Crystal & Symmetry & Case & measured & Method & Remark & Result \\
\hline
Zn2SO4 & P2/c & - & - & DFT-LDA & doubtful: it includes the strain energy of another functional's geometry & formation energy -1.43 eV/atom \\
rhombohedral sodium indate (NaInO$_2$) & R$\bar{3}$m, No. 166 & uniaxial strain ∥ [1$\bar{1}$00]: -1.6% & - & PBEsol+D3 & - & volume 12.2 Å³/atom \\
orthorhombic NbRh & Cmmm, No. 65 & - & NbRh (L1_0, P4/mmm): band gap = 0 eV (a metal, no gap) & HSE & - & calculated band gap 0.00 eV \\
orthorhombic Ba$_4$GeTeIBr & Imma, No. 74 & Imma configuration, 50% heteroatomic pairs & - & r²SCAN & - & energy relative to the P2/m order 0.370 meV/atom \\